crystal; space group; case; method; remark; result
bare cobalt(0001); -; "MoO2Cl2 adsorbed on a full inhibitor layer of aniline (bound by aniline → C6H6N* + ½ H2; 2.0 per nm²), less one molecule per cell,, at a gas pressure of 10 Pa, in a 1.47 nm² simulation cell"; transition-state theory on r2SCAN+rVV10; "not checked against measurements; with estimated vibrations"; log₁₀ of the equilibrium fractional surface coverage of the undissociated molecule at 400 °C, reactions excluded 0.0
Ir; Fm-3m; randomly placed P atoms on Ir sites, 12.0 per 100 lattice sites; LDA on PBEsol geometries; "many defects may have changed form on relaxing; not fully relaxed"; electronic density of states at the Fermi energy, N(E_F) 0.87 states/(eV atom)
W(CO)6 on chlorinated rutile TiO2(110) (2.6 terminal Cl and 2.6 bridging Cl per nm²); -; intact molecule, surface coverage 0.87 nm^-2; r2SCAN+rVV10; "not checked against measurements; depends on the slab's thickness"; adsorption energy, defined as E(adsorbate/surface) − E(surface) − E(free adsorbate) -0.91 eV
an extra Al atom in amorphous La2Si2O7; -; charge +1, mean over cells; RPA on r2SCAN's orbitals; "not checked against measurements; a learned potential made the glass; a saddle is unconfirmed; a lower path may be missing; from 1 of 2 cells"; correction to the r2SCAN barrier for migrating 10 Å from the lowest-energy site 0.26 eV
subsurface interstitial O under the Al-terminated γ-TiAl(110) surface; -; indices of the four-atom cell, 1.5 O atoms/nm², most stable site up to 2.15 Å deep; rev-vdW-DF2; -; "vertical position of O above the clean surface's outermost atoms -2.70 Å; closest oxygen–aluminum contact distance 1.87 Å; closest oxygen–titanium contact distance 2.07 Å; Bader charge of the oxygen atom -1.59 e"
hydrogenated amorphous carbon (a-C:H) with 36% H (modelled as C96H54); -; one N2 molecule, at one cell's bottleneck, in a ring of 25 C atoms, centred 1.52 Å from the nearest atom of the undisturbed glass, closest contact N to H 2.10 Å, at the transition state; r2SCAN+rVV10; "the glass is a bond-switching model; for the intact gas, which may also react with the glass"; "net charge of the molecule from Bader analysis -0.10 e; molecular bond length 1.116 Å; maximum displacement d_max of any glass atom 0.81 Å; ΔE_strain of the amorphous host 0.89 eV"
gas-phase ion-pair formation e⁻ + GaBr3(OMe2) → GaBr3⁻ + Me2O⁺ + e⁻; -; -; B2GP-PLYP-D3(BJ)//ωB97X-D3(BJ); not checked against measurements; thermochemical threshold E_th(0 K) 8.88 eV
appearance of I⁺ from gaseous GeBrI under electron impact (co-products: GeBr + 2 e⁻); -; -; PBE0-D3(BJ)//ωB97X-D3(BJ); not checked against measurements; thermochemical threshold E_th(0 K) 13.16 eV
low-density a-InGaZnO4 model with ρ = 5.24 g·cm⁻³; -; "O atom (bonded to 1 In, 1 Ga and 2 Zn; 2.94 Å from the defect) at an O vacancy (charge 0; the missing O was bonded to 1 In, 1 Ga and 2 Zn; nearest metals Ga at 1.5 Å, In at 1.9 Å, Zn at 2.4 Å, Zn at 2.5 Å and Zn at 3.6 Å)"; LAK on r2SCAN geometries; "such values missed their lab check; a learned potential made the glass"; ¹⁷O quadrupolar coupling constant C_Q 3.05 MHz
wurtzite gallium mononitride; -; Ru substituting for Ga (Ru_Ga), net spin moment: 0 μB for charge +1, 1 μB for charge 0; HSE; such values missed their lab check; "E(q = +1, R_eq of q = 0) − E(q = +1, R_eq of q = +1) 0.66 eV; S_HR in charge state +1, from the geometry of charge state 0 13; ħω_eff, charge state q = +1, along the +1/0 configuration coordinate 44 meV; E(q = 0, R_eq of q = +1) − E(q = 0, R_eq of q = 0) 0.65 eV; S_HR in charge state 0, from the geometry of charge state +1 13; ħω_eff, charge state q = 0, along the +1/0 configuration coordinate 43 meV"
zirconium disilicide (ZrSi2); Cmcm; B substituting for Si (B_Si), Si (4c), 1NN: Si, 2.39 Å; r2SCAN + defect scattering theory; not checked against measurements; "isotropic average of the dilute-limit defect resistivity per at.% 2.80 μΩ cm per at.%; a-axis residual resistivity per atomic percent in the dilute limit 2.19 μΩ cm per at.%; dilute-limit defect resistivity per at.% for current along b 4.71 μΩ cm per at.%; c-axis residual resistivity per atomic percent in the dilute limit 1.49 μΩ cm per at.%"
Ga-Zn-O in the amorphous phase (Ga:Zn at. ratio 1:5); -; "Zn atom (neighbours O at 1.89, 1.93 and 1.99 Å; H at 1.81 Å; nearest metal Zn at 3.01 Å; 1.76 Å from the defect) at an O vacancy holding one H (charge -1; as H on metal; the missing O was bonded to 4 Zn; nearest metals Zn at 1.8 Å, Zn at 1.8 Å, Zn at 2.2 Å, Zn at 2.7 Å and Zn at 3.3 Å)"; HSE06 on r2SCAN geometries; "such values missed their lab check; a learned potential made the glass; metals trap two of the electrons, and in HSE06 such forms are almost never as stable as charge +1; the sign means little, as η is near 1"; "⁶⁷Zn quadrupole coupling C_Q (eQV_zz/h) -19.2 MHz; quadrupolar asymmetry 0.93"
clean Si(001)-(2×1) under −1.5% biaxial strain; -; neutral In atom on Si's site, A = 2.29 nm² per surface cell; HSE06-D3(BJ)//r2SCAN+rVV10; "r2SCAN+rVV10 missed its lab check; its electronic state is in doubt; may include the trapping of the dopant's carrier"; "layer-9-to-top-layer segregation energy, negative values favour segregation -1.66 eV; ΔE_seg (L9 → L2), <0 favourable -1.04 eV; segregation energy from the ninth to the third atomic layer (between the dimer rows), negative if favourable -0.53 eV; third-layer segregation energy under a dimer row, referenced to the ninth layer, negative if favourable -0.96 eV; ΔE_seg (L9 → L4, trough site between dimer rows), <0 favourable -0.38 eV; E_seg, 9th → 6th layer (negative if favorable) -0.10 eV"
amorphous phase of In-Ga-Zn-O with 5:1:3 cation stoichiometry; -; O atom (bonded to 2 In and 2 Zn at 1.99 to 2.17 Å), quenched sample no. 1, free of defects; r2SCAN with semicore states; "such values missed their lab check; a learned potential made the glass"; ¹⁷O quadrupolar coupling constant C_Q -4.07 MHz
c-elemental silicon; -; Ag substitutional (Ag_Si), charge -1, spin 1, about C3v symmetry, nucleus: Si with 4 Si at 2.35 to 2.36 Å, 6.02 Å from the atom with the most spin, mean of 3 alike; HSE; "the ground state is unsure; the isotropic part lacks core polarization"; "smallest-magnitude principal value of the ²⁹Si hyperfine tensor -6.02 MHz; middle principal silicon-29 HFC value by magnitude -6.19 MHz; ²⁹Si A-tensor eigenvalue of greatest magnitude -10.2 MHz"
free-standing HfO2 slab (parent phase: polar orthorhombic Pca21, orientation: (011), cation layers: 12); -; [001] polar axis, 1×2 in-plane supercell, 1 extra O²⁻ on the positive surface and 1 missing from the negative surface per 74 Å²; r2SCAN+rVV10; not checked against measurements; "vertical distance from cation layer 1 to cation layer 2, counted from the surface with positive bound charge 1.479 Å; vertical distance from cation layer 2 to cation layer 3, counted from the surface with positive bound charge 1.867 Å; vertical distance from cation layer 3 to cation layer 4, counted from the surface with positive bound charge 1.737 Å; vertical distance from cation layer 4 to cation layer 5, counted from the surface with positive bound charge 1.787 Å; vertical distance from cation layer 5 to cation layer 6, counted from the surface with positive bound charge 1.764 Å; vertical distance from cation layer 6 to cation layer 7, counted from the surface with positive bound charge 1.783 Å"
fluorinated monoclinic ZrO2(-111), with 18.0 F per nm²; -; reaction Zr* + 4 F* + 2 CH4(g) → Zr vacancy + ZrF2(CH3)2(g) + 2 HF(g) at a top Zr atom (originally bonded to already come out onto the surface, 6.4 Å from its site, and has 6 F), in a rebuilt form of the surface, 1.33 nm² cell; ωB97M-V//r2SCAN+rVV10; "r2SCAN+rVV10 missed its lab check on which materials etch; the surface has many rebuilt forms, and lower ones may exist; the surface is metastable, as it has a lower form"; overall energy of reaction per atom etched 7.30 eV
single gas-phase pair of neutral O and Hg atoms; -; lowest electronic state found, head-on collision, vs. center-of-mass energy; scalar-relativistic CCSD(T); not checked against measurements; "r_min at 1 eV 1.653 Å; r_min at 3 eV 1.538 Å; r_min at 10 eV 1.359 Å; r_min at 30 eV 1.163 Å; r_min at 100 eV 0.924 Å; r_min at 300 eV 0.707 Å"
F at the coincidence interface of Mo(110) with Ru(0001); -; substituting for Mo 1.2 Å from the interface plane, one solute atom per 1.05 nm², matched at 15:16 surface cells, rotated by 24.7°, Ru strained by 3% and 0.9%; r²SCAN; "not checked against measurements; an idealized interface, with no sites tried inside the Ru"; impurity segregation energy with respect to the substitutional position in bulk Mo (negative = attractive) -1.46 eV
SiO2; P3121; α-quartz structure, in tension along [10-10], other stresses relaxed; r²SCAN; -; "lateral strain normal to both the tensile axis and [-12-10] at 42.5% elongation -22.3 %; lateral strain normal to both the tensile axis and [-12-10] at 43.8% elongation -22.7 %"
surface-hydroxylated m-ZrO2(-111) (4.5 OH_br/nm²); -; "C atom (in C5HF6O2; bonded to O and 2 C; one of 2 alike) of reacted hexafluoroacetylacetone (enol) (split into C5HF6O2 (on Zr) and H (on O)), adsorbate coverage of 0.75 per nm²"; HSE06 ΔSCF on r2SCAN+rVV10 geometries; "its lab check passed, but had no case like this; other products may be lower; less sure, as electrons probably drifted into a level that the hole pulls down"; C 1s core-electron binding energy (CEBE) from the adsorbate-free substrate's vacuum level on a scale anchored to one measured line 293.03 eV
wurtzite GaN with 8.33% Ca and 8.33% Hf on the cation sublattice; -; film orientation (0001), -2% biaxial strain, Ga40Ca4Hf4N48 simulation cell, one quasi-random structure; GGA-PBEsol; not checked against measurements; longitudinal wave velocity along the c axis at constant electric displacement 7.14 km s⁻¹
clean RuAl(110) surface; -; "surface Ru atom (bonded to H, 6 Al and 4 Ru, and to Si of the adsorbate; 0.1 Å above the adsorbate-free surface's top heavy atom; one of 2 alike) beside reacted SiH2Cl2 (split into ClSi (on Ru), 2 × H (on Ru) and Cl (on Al and Ru)), adsorbate coverage of 1.00 per nm²"; PBEsol ΔSCF on r2SCAN+rVV10 geometries; "its lab check passed, but had no case like this; its calibration, in a metal, may not carry over; other products may be lower"; Ru 3d5/2 core-level binding energy relative to E_F (calibrated against one experimental peak) 278.99 eV
an isolated pair of neutral Mn and Tc atoms; -; lowest electronic state found, spin-unrestricted; scalar-relativistic r2SCAN; -; "spin-squared expectation value ⟨S²⟩ at 0.6 Å 6.01; spin-squared expectation value ⟨S²⟩ at 0.7 Å 2.06; spin-squared expectation value ⟨S²⟩ at 0.8 Å 2.09; spin-squared expectation value ⟨S²⟩ at 0.9 Å 2.13; spin-squared expectation value ⟨S²⟩ at 1 Å 2.04; spin-squared expectation value ⟨S²⟩ at 1.1 Å 2.11"
wurtzite aluminium nitride; -; aluminum–nitrogen divacancy (V_Al–V_N), charge +3, spin 3/2, about Cs symmetry, nucleus: Al with 4 N at 1.87 to 1.88 Å, 1.88 Å from the atom with the most spin, mean of 2 alike; HSE; "a state with opposed spins is lower; the ground state is unsure; the isotropic part lacks core polarization"; "a_iso(²⁷Al) -9.68 MHz; b(²⁷Al) = (A_∥ − A_iso)/2 0.47 MHz"
bare tungsten(110); -; "(cyclopentadienyl)tris(dimethylamido)hafnium adsorbed on a full inhibitor layer of trimethoxy(propyl)silane (bound by Si(nPr)(OMe)3 → SiC5H13O2* + CH2O* + ½ H2; 2.0 per nm²), less one molecule per cell,, at a gas pressure of 10 Pa, in a 1.48 nm² simulation cell"; transition-state theory on rev-vdW-DF2//r2SCAN+rVV10; "not checked against measurements; the reference layer relaxed to a lower form; with estimated vibrations"; log₁₀ of the equilibrium fractional surface coverage of the undissociated molecule at 250 °C, reactions excluded -4.2
adsorbed AlCl3 on a hydroxylated rutile SnO2(110) slab with 4.7 terminal OH and 4.7 bridging OH per square nanometre; -; intact molecule, surface coverage 0.78 nm^-2; r2SCAN+rVV10; a bond of the surface opens; "shortest Al_ads–O_surf bond distance 1.78 Å; min. d(H···Cl), H-bond with surface O-H as the donor 2.00 Å; largest change in Al-Cl bond length on adsorption 0.102 Å"
appearance of O⁺ from gaseous ReO3F under electron impact (co-products: ReO2F + 2 e⁻); -; -; ωB97M-V//ωB97X-D3(BJ); not checked against measurements; thermochemical threshold E_th(0 K) 19.44 eV
otherwise clean Ge(001)-2×1 having one C atom as dimer partner of the first atom; -; reaction Cl* + H* → HCl(g) (recombinative desorption) at neighbouring atoms of two dimers in one row (Ge-Cl and Ge-H), A = 2.56 nm² per surface cell; r2SCAN+rVV10; -; "change in activation barrier due to zero-point energy -0.09 eV; zero-point vibrational contribution to the energy of reaction to the separated products -0.05 eV"
exchange reaction SiH2I2(g) + SiH2Cl2(g) → SiHClI2(g) + SiH3Cl(g); -; -; transition-state theory with Eckart tunneling on r2SCAN-D4//ωB97X-D3(BJ); not checked against measurements; "log10 of the high-pressure-limit rate constant (cm³ molecule⁻¹ s⁻¹) at 100 °C -37.5; log10 of the high-pressure-limit rate constant (cm³ molecule⁻¹ s⁻¹) at 200 °C -32.7; log10 of the high-pressure-limit rate constant (cm³ molecule⁻¹ s⁻¹) at 300 °C -29.6; log10 of the high-pressure-limit rate constant (cm³ molecule⁻¹ s⁻¹) at 400 °C -27.3"
perovskite phase of BaSnO3; -; pseudomorphic (001) layer, in-plane strain ε_xx = ε_yy = +1%, P4/mmm, pseudocubic axes b ≥ a, one domain, constant-strain conditions at 0 K; r2SCAN+rVV10 with PBEsol's Born charges and ε∞; not checked against measurements; "orientationally averaged static dielectric constant 19.4; through-thickness static relative permittivity 17.7; static relative permittivity along the a axis 20.3; zero-frequency dielectric constant for E ∥ b 20.3; zero-frequency relative permittivity for E ∥ c 17.7"
the reaction CO* → C* + O* on Si-terminated hexagonal MoSi2(10-11); -; -; r2SCAN+rVV10//rev-vdW-DF2; the same calculation in rev-vdW-DF2 missed its lab check; "forward activation barrier from the adsorbed reactant 1.08 eV; E_TS relative to the gas-phase reactant -0.37 eV"